| Crystal | Space group | Functional | Energy of mixing from ScHBrI and ScFBrI in the R3m structure [meV/atom] |
|---|---|---|---|
| Sc₃H₂FBr₃I₃ | Cm, no. 8 | vdW-DF2 | -2.255 |